First-principles data

Q: What does optB88-vdW//rev-vdW-DF2 give for the transfer of one hydrogen atom from adsorbed Mo(NH)F to the Mo/N-terminated β-Mo₂N(001) surface to leave adsorbed MoNF (remark: the same calculation in rev-vdW-DF2 missed its lab check)?
A: The activation barrier from the adsorbed reactant is 1.22 eV.

Q: What does r2SCAN+rVV10 give for Ge-substituted Hf₀.₅Zr₀.₅O₂ with the tetragonal P42/nmc structure and an Ge cation fraction of 6.25% (clamped to the polar phase's (111) plane at -2% biaxial strain, in its own lowest orientation, one quasi-random Hf15Zr15Ge2O64 cell) (remark: the tetragonal cell is distorted, and is tetragonal only on average)?
A: The volume per cation site is 33.21 Å³ and the mean in-plane stress (positive if tensile) is -2.0 GPa.

Task: estimate the r2SCAN meta-GGA result for an In atom (bonded to 6 O; 2.79 Å from the defect) at interstitial H (charge -1; as a hydroxyl; nearest metals Ga at 2.4 Å, Zn at 2.6 Å, In at 2.8 Å, In at 2.9 Å and Ga at 3.2 Å) in amorphous 1:4:1 indium-gallium-zinc oxide (remark: not checked against measurements; a learned potential made the glass; metals trap two of the electrons, and in HSE06 such forms are almost never as stable as charge +1; without the cell's charged background, about 0.2 eV higher per unit of positive charge; with the core hole its sign may differ).
Answer: initial-state In 1s binding-energy shift (relative to its element's mean in the defect-free film) 0.00 eV and initial-state In 1s binding-energy shift (relative to the same atom without the defect) 0.06 eV

Task: estimate the HSE06 hybrid DFT result for an interstitial O atom next to an interstitial F atom in 4H-silicon carbide (4H polytype, charge 0, spin 1/2, about Cs symmetry, nucleus: Si with 4 C at 1.85 to 1.89 Å, 1.85 Å from the atom with the most spin, mean of 2 alike) (remark: this charge is never the stable one; the isotropic part lacks core polarization).
Answer: principal ²⁹Si hyperfine value (smallest in size) 8.19 MHz, principal ²⁹Si hyperfine value (middle in size) 10.5 MHz and principal ²⁹Si hyperfine value (largest in size) 12.2 MHz

Q: What does r2SCAN+rVV10 give for the band of the bend of SiH bonded to four Si (2 modes per cell) at the reacting site after the step SnH4(g) → SnH3* + H* (at an adatom and the nearest rest atom (bare Si and bare Si)) on clean Si(111)-2×2 with adatoms (1.5 nm² cell) (remark: the product may have lower forms)?
A: The harmonic wavenumber (intensity-weighted mean) is 574 cm-1 and the harmonic wavenumber with D in place of H is 421 cm-1.

Q: What does optB88-vdW//rev-vdW-DF2 give for the reaction Ru(PhEt)(chd)* + O* → Ru(chd)* + cyclo[C(CH2CH3)CH(O)CHCHCHCH]* on Ru(10-15) (PhEt: ethylbenzene, chd: 1,3-cyclohexadiene) (remark: the same calculation in rev-vdW-DF2 missed its lab check; a bond is so stretched that an adsorbate may be little more than its pieces; the saddle is only one stage's, and another may be higher; the barrier may be far too high, as the path may not begin at the reactant's lowest pose; the path may not begin at the reactant's pose; DFT didn't follow the whole path)?
A: The activation barrier from the separately adsorbed reactants is 2.51 eV.

Task: estimate the LAK on r2SCAN geometries result for an O atom (bonded to 2 In, 1 Ga and 1 Zn; 3.67 Å from the defect) at interstitial H (charge -1; as a hydroxyl; nearest metals Ga at 2.3 Å, In at 2.4 Å, In at 2.6 Å, Zn at 2.7 Å and In at 2.9 Å) in amorphous In-Ga-Zn oxide (In:Ga:Zn = 2:1:2) (remark: such values missed their lab check; a learned potential made the glass; metals trap two of the electrons, and in HSE06 such forms are almost never as stable as charge +1).
Answer: quadrupole coupling C_Q of ¹⁷O -1.86 MHz

Task: estimate the HSE06-D3(BJ)//r2SCAN+rVV10 result for the etch step COF2(g) → COF (on 1 O and 1 Zn) + F (on 2 Zn) (COF2 breaking its C-F bond) on bare wurtzite ZnO(10-10) (1.34 nm² cell) (remark: not checked against measurements).
Answer: reaction energy (from the separated reactants to the product) -2.24 eV

Q: What does LAK on r2SCAN geometries give for R3m-phase InGaZnO₄ doped on the Zn site at Nb/(Nb + Zn) = 25 at.% (3.1×10²¹ Nb atoms/cm³) (crystal with Ga and Zn in separate layers, periodic array of neutral dopants, at the undoped r2SCAN lattice, no spin-orbit coupling) (remark: not checked against measurements)?
A: The shift of the conduction band edge on doping (aligned at the host's cores) is 0.017 eV, the spectral weight kept by the conduction band edge is 96 %, the share of the conduction band edge on Nb is 1.3 % and the spin splitting of the conduction band edge (minority minus majority) is 0.062 eV.

Q: What does r2SCAN on r2SCAN+rVV10 geometries give for an O atom (in Cl3HOW; bonded to H and W) of the adsorbed product of the step O-WCl4* + H2O → O-WCl3(OH)* + HCl (earlier: WCl5 binds at O-H and loses Cl as HCl) on α-cristobalite SiO₂(101) surface with 4.9 single silanol groups per nm² (coverage 0.61 per nm²) (remark: the product may have lower forms)?
A: The Bader charge of O (ground state) is -1.11 e.

Q: What does r2SCAN+rVV10 give for an isolated AlN(112̄0) slab of 10 cation planes built from the P6_3mc wurtzite phase (at -2% biaxial strain, bare) (remark: not checked against measurements)?
A: The surface energy (mean of both faces, relative to the equally strained crystal) is 2.9 J/m², the energy relative to the bulk wurtzite (P63mc) phase without strain is 481.4 meV per cation, the energy of the equally strained crystal that it was cut from relative to the bulk wurtzite (P63mc) phase without strain is 22.2 meV per cation and the magnitude of the difference between its faces' vacuum levels is 0.00 eV.

Task: estimate the PBE0-D3(BJ)//ωB97X-D3(BJ) result for Cl atom loss from gaseous AlClI to form AlI (remark: not checked against measurements).
Answer: bond dissociation energy at 0 K 3.19 eV

Q: What does RPBE//rev-vdW-DF2 give for CH3CH(CH3)NCCH3 adsorbed on Ni/Si-terminated NiSi(111) (remark: the same calculation in rev-vdW-DF2 missed its lab check)?
A: The formation energy (against CH4(g), NH3(g) and H2(g)) is 4.75 eV.

Q: What does r2SCAN+rVV10 give for an adatom of Li on free-standing monolayer 2H-MoS2 (remark: depends on the cell's size; a carrier spreads over the cell; such values missed their lab check)?
A: The transition level above valence band (+1/0) is 1.36 eV, the transition level below conduction band (+1/0) is 0.40 eV and the transition level relative to the vacuum level (+1/0) is -4.80 eV.

Task: estimate the r2SCAN meta-GGA result for an interstitial H atom next to N incorporated on the O sublattice in monoclinic hafnium oxide (on the O site with 3 Hf neighbours at a mean 2.08 Å, net spin 1 μB at charge +3 and 0 μB at charge +2, in a metastable form at charge +2) (remark: one charge is never the lowest (negative U); it has rearranged away from the named sites; the pair isn't bound at some charges; such energies were too low in their lab check).
Answer: vertical emission energy if radiative (electron capture at charge +3) 2.17 eV

Task: estimate the rev-vdW-DF2 result for coherently strained Ru on Zn(0001) (remark: the same calculation in r2SCAN+rVV10 missed its lab check on wetting).
Answer: energy per atom to add monolayer 1 from the unstrained bulk metal (negative if it wets) 1.15 eV, energy per atom to add monolayer 2 from the unstrained bulk metal 0.01 eV, energy per atom to add monolayer 3 from the unstrained bulk metal -0.04 eV, change in surface energy from the first monolayer, against the bulk metal 3.09 J/m², binding energy per atom of the first monolayer against free atoms (positive if bound) 6.01 eV and energy per atom to bury the first monolayer under the substrate's top layer -0.73 eV

Q: What does r2SCAN meta-GGA give for a Ga atom (bonded to 4 O; to 5 O without the defect; 2.39 Å from the defect) at an O vacancy (charge 0; the missing O was bonded to 3 Ga; nearest metals Ga at 1.7 Å, Ga at 1.9 Å, Ga at 2.4 Å, Ga at 2.8 Å and Zn at 3.3 Å) in amorphous InGaZnO4 (cooled at 3 K/ps) (remark: such values missed their lab check; a learned potential made the glass)?
A: The quadrupole coupling C_Q of ⁷¹Ga is 31.4 MHz and the field-gradient asymmetry η is 0.38.

Q: What does r2SCAN meta-GGA give for migration of the Ru interstitial in molybdenum phosphide in #187 (remark: not checked against measurements)?
A: The migration barrier (within the (001) plane) is 1.49 eV, the migration barrier (in all three dimensions) is 1.62 eV and the solution energy at the highest saddle (against bulk Ru) is 7.03 eV.

Task: estimate the CCSD(T)//ωB97X-D3(BJ) result for the electron-induced dipolar dissociation of gaseous MgFCl into F⁻ and MgCl⁺ (remark: not checked against measurements).
Answer: thermochemical threshold energy at 0 K 10.40 eV

Task: estimate the LAK result for La₃Ir₂ in #148 (r2SCAN structure) (remark: the structure isn't fully relaxed).
Answer: mean Fermi velocity 2.68 ×10⁵ m/s

Q: What does PBEsol ΔSCF on HSE06 geometries give for an O atom (bonded to 3 Hf at 2.02 to 2.11 Å; 2.3 Å from the defect's centre; 1.2 Å into the amorphous HfO2 from the interface) at interstitial H (charge -1; 3.0 Å into the amorphous HfO2 from the interface) in a stack of non-crystalline HfO₂ layer over a non-crystalline SiO₂ underlayer (remark: atoms' shifts narrowly missed their lab check; one small model of the interface)?
A: The core-level O 1s binding-energy shift (relative to the mean line inside the amorphous HfO2 without the defect) is 0.01 eV, the initial-state part of the O 1s shift (relative to the mean line inside the amorphous HfO2 without the defect) is -0.10 eV and the final-state (screening) part of the O 1s shift (relative to the mean line inside the amorphous HfO2 without the defect) is 0.11 eV.

Q: What does HSE06 on r2SCAN geometries give for an O atom (bonded to 1 In and 2 Ga; 3.28 Å from the defect) at an O vacancy (charge +2; the missing O was bonded to 1 In, 1 Ga and 2 Zn; nearest metals Zn at 2.4 Å, In at 2.5 Å, Zn at 2.7 Å, Zn at 2.9 Å and Ga at 3.0 Å) in amorphous In-Ga-Zn oxide (In:Ga:Zn = 1:1:2) (remark: such values missed their lab check; a learned potential made the glass; includes a lasting rearrangement of the glass)?
A: The quadrupole coupling C_Q of ¹⁷O is 5.38 MHz.

Task: estimate the HSE06 on r2SCAN geometries result for an O atom (bonded to 1 In, 1 Ga and 1 Zn; 2.45 Å from the defect) at an O vacancy holding two H (charge 0; as two H on metals; the missing O was bonded to 1 In, 1 Ga and 2 Zn; nearest metals In at 1.9 Å, Ga at 2.0 Å, Zn at 2.1 Å, Zn at 2.2 Å and Zn at 3.6 Å) in amorphous 2:1:1 indium-gallium-zinc oxide (remark: such values missed their lab check; a learned potential made the glass).
Answer: quadrupole coupling C_Q of ¹⁷O 4.09 MHz

Q: What does r2SCAN meta-GGA give for an O atom (bonded to 1 In and 3 Zn at 1.96 to 2.09 Å) in amorphous In-Zn oxide (In:Zn = 1:5) (defect-free, quenched sample 1) (remark: such values missed their lab check; a learned potential made the glass)?
A: The quadrupole coupling C_Q of ¹⁷O is -1.95 MHz and the field-gradient asymmetry η is 0.53.